Computed values

Calculations on a Se_O center in Zn₂BiSbO₆ (R3̄) (1/18 substitution) with r2SCAN yield a substitution energy E_sub of 2.55 eV.